isolated neutral Nb–Xe atom pair, lowest electronic state found, relative to the separate atoms / scalar-relativistic ωB97M-V (remark: not checked against measurements) / interatomic potential energy U(r) at r = 1.4 Å: 62.67 eV / interatomic potential energy U(r) at r = 1.5 Å: 43.01 eV / interatomic potential energy U(r) at r = 1.6 Å: 29.63 eV / interatomic potential energy U(r) at r = 1.8 Å: 14.15 eV / interatomic potential energy U(r) at r = 2 Å: 6.554 eV / interatomic potential energy U(r) at r = 2.2 Å: 2.806 eV
2×1 reconstruction of the Si$_{0.5}$Ge$_{0.5}$ (100) surface terminated with one hydrogen per dimerized atom, methylsilane adsorbed, 1.22 nm² cell, gas at 10 Pa / transition-state theory on HSE06-D3(BJ)//r²SCAN+rVV10 (remark: not checked against measurements; one random arrangement of the alloy) / log10 of the equilibrium fractional coverage by the intact molecule at 250 °C, ignoring reactions: -7.8
MgO in the rock-salt structure, (111) film clamped to the lattice of VN, space group R-3m, pseudocubic axes a ≤ b ≤ c / DFT (LDA) (remark: the same calculation in r2SCAN+rVV10 missed its lab check; r2SCAN+rVV10 missed a lab check of how strain shifts anatase's soft mode) / polar soft-mode frequency ω$_{SM}$ along a: 456 cm⁻¹ / polar soft-mode frequency ω$_{SM}$ along b: 456 cm⁻¹ / soft-mode wavenumber along c: 456 cm⁻¹ / fraction of the a-axis ionic permittivity due to the soft mode: 0.67 / relative contribution of the soft mode to the lattice dielectric constant along b: 0.67 / c-axis soft-mode contribution normalized to the c-axis ionic dielectric constant: 0.67
initially bare Cu(110), after adsorbing 16.7 Cl per nm², reaction Cl(g) → Cl(surface), 0.72 nm² cell / rev-vdW-DF2//r²SCAN+rVV10 (remark: r2SCAN+rVV10 missed its lab check; a rebuilt layer, which a real surface needn't reach) / average reaction energy from zero to this coverage: -2.90 eV
amorphous indium gallium zinc oxide with an atomic ratio of In:Ga:Zn = 1:1:2, O atom (bonded to 1 In, 1 Ga and 1 Zn; 2.81 Å from the defect) at interstitial H (charge -1; as H on metal; nearest metals Zn at 1.7 Å, In at 1.9 Å, Ga at 2.9 Å, Zn at 3.4 Å and Zn at 3.5 Å) / LAK on r²SCAN geometries (remark: such values missed their lab check; a learned potential made the glass; usually not the lowest form at this charge) / NQCC C_Q for ¹⁷O: 4.29 MHz
pristine Mo(110), reaction Mo(CO)6 → Mo(CO)5* + CO* at a full inhibitor layer of C6H6 (bound by C6H6 → C6H5* + ½ H2; 2.6 per nm²), less one molecule per cell,, 1.54 nm² cell / optB88-vdW//r²SCAN+rVV10 (remark: not checked against measurements) / adsorbed-product state energy with respect to the isolated reactants: -4.03 eV
a-HfO$_2$ (6.7 OH/nm²), Si atom (bonded to N and 3 C) of intact adsorbed SiMe3(NMe2), coverage 0.84 per nm² / HSE06 ΔSCF on r²SCAN+rVV10 geometries (remark: not checked against measurements; one small patch, and a learned potential made the glass) / Si 2p3/2 XPS chemical shift vs. Si bonded to N and 3 C in gas-phase DMATMS: -0.46 eV
gaseous [InI3]2, name: indium triiodide dimer / binary-encounter-Bethe (BEB) theory on Hartree-Fock orbitals with an ωB97M-V threshold (remark: not checked against measurements) / Maxwellian electron-impact ionization rate coefficient at T$_e$ = 2 eV: 1.5e-15 m³/s / Maxwellian electron-impact ionization rate coefficient at T$_e$ = 3 eV: 1.2e-14 m³/s / Maxwellian electron-impact ionization rate coefficient at T$_e$ = 5 eV: 6.9e-14 m³/s / Maxwellian electron-impact ionization rate coefficient at T$_e$ = 10 eV: 3.1e-13 m³/s